{"compound": "Na2PuZr2Te6", "space_group": "#12", "method": "r2SCAN+rVV10", "Zr–Te nearest-neighbor distance [Å]": 2.93, "Pu–Te nearest-neighbor distance [Å]": 3.11, "Na–Te nearest-neighbor distance [Å]": 3.15}
{"compound": "Li5CuTe3", "space_group": "#15", "method": "r2SCAN meta-GGA", "⟨q_Bader⟩(Li) [e]": 0.88, "⟨q_Bader⟩(Cu) [e]": 0.22, "⟨q_Bader⟩(Te) [e]": -1.53}
{"compound": "V5O12", "space_group": "#1", "method": "r2SCAN+U", "∂E_g/∂p [meV/GPa]": -30.5, "computed band-gap deformation potential dE_g/d ln V [eV]": 2.62, "computed derivative of the smallest direct gap with respect to ln V [eV]": 2.55, "logarithmic volume derivative of the magnetic moment": -0.20, "bulk modulus under hydrostatic loading [GPa]": 85.8}
{"compound": "Hf2V4Si3C3", "space_group": "#15", "method": "r2SCAN meta-GGA", "⟨q_Bader⟩(Hf) [e]": 1.70, "⟨q_Bader⟩(V) [e]": 1.22, "⟨q_Bader⟩(Si) [e]": -0.91, "⟨q_Bader⟩(C) [e]": -1.85}
{"compound": "RbTlMo2O8", "space_group": "P-3m1", "method": "r2SCAN meta-GGA", "electron DOS mass m_de [mₑ]": 17, "effective density of states in the conduction band at 300 K [cm^-3]": 1.7e+21, "E_CB2 − E_CB1 [eV]": 1.14, "hole mass [mₑ]": 4.6, "hole DOS mass m_dh [mₑ]": 14, "valence band effective density of states N_v at 300 K [cm^-3]": 1.3e+21}
{"compound": "ScW2Mo3", "space_group": "P4/mmm", "method": "r2SCAN meta-GGA", "ε″ (interband, 3 eV)": 18, "ε″ (interband, 5 eV)": 17}
{"compound": "Y2CoAl4Ge2", "space_group": "#139", "method": "r2SCAN meta-GGA", "unscreened Drude plasma frequency ħω_p [eV]": 3.06, "lowest unscreened intraband plasma energy over electric-field directions [eV]": 1.56, "lowest plasmon frequency [eV]": 15.88, "solar absorptance of an opaque sample [%]": 51, "visible light transmission (VLT) through a 10 nm film [%]": 28, "width of the photon-energy range with hyperbolic dispersion [eV]": 0.16}
{"compound": "Ca3Pt4Ga7", "space_group": "#12", "method": "r2SCAN meta-GGA", "ρλ product along the least favorable axis [×10⁻¹⁶ Ω m²]": 35.0}
{"compound": "MnPdO6", "space_group": "#1", "method": "HSE06 hybrid DFT", "computed VBM–CBM gap [eV]": 1.95}
{"compound": "BiAl2Te4", "space_group": "#87", "method": "r2SCAN+rVV10", "E_f [eV/atom]": -0.38}
{"compound": "Ba2Pd3Ga4Ge", "space_group": "#115", "method": "r2SCAN meta-GGA", "cell volume per atom [A^3/atom]": 21.5}
{"compound": "W3O8", "space_group": "Pbam", "method": "r2SCAN+U", "shear modulus of elasticity [GPa]": 91.4, "modulus of elasticity in tension [GPa]": 237, "transverse contraction ratio": 0.30, "density [g cm⁻³]": 8.07, "bulk modulus under hydrostatic loading [GPa]": 182, "universal anisotropic index": 3.0}
{"compound": "GdCu2O4", "space_group": "#88", "method": "HSE06 hybrid DFT", "computed VBM–CBM gap [eV]": 1.85}
{"compound": "Rh2NbSn", "space_group": "#139", "method": "r2SCAN meta-GGA", "Rh–Nb nearest-neighbor distance [Å]": 2.80, "Rh–Sn nearest-neighbor distance [Å]": 2.80}
{"compound": "VMoZn4", "space_group": "F-43m", "method": "r2SCAN meta-GGA", "plasma frequency [eV]": 2.94, "Fermi-surface rms average of v_F [×10⁵ m/s]": 3.50, "resistivity–mean free path product (ρλ) [×10⁻¹⁶ Ω m²]": 22.1, "degree of spin polarization of the current [%]": 5}
{"compound": "Pd3Cu3Al2", "space_group": "#47", "method": "r2SCAN meta-GGA", "CIE 1976 lightness": 82, "color coordinate a*": -1, "CIELAB b* (+ yellow, − blue)": 6, "C*": 6}